First-principles data

* SrCaCuO3 (space group Imm2): r2SCAN meta-GGA magnetic moment 0.00 μB per atom
* W₃CuTeI₅ (space group No. 2): r2SCAN+rVV10 magnetic moment 0.00 μB per atom